r²SCAN-L gives SrAsH (R3m) (+0.75% biaxial strain in the (0001) plane) a harmonic average of the effective mass of holes over crystal directions of 0.305 mₑ, a median optical transition energy of 4.354 eV, a strain energy of 0.435 meV per atom and a mean biaxial stress (tension positive) of 0.554 GPa.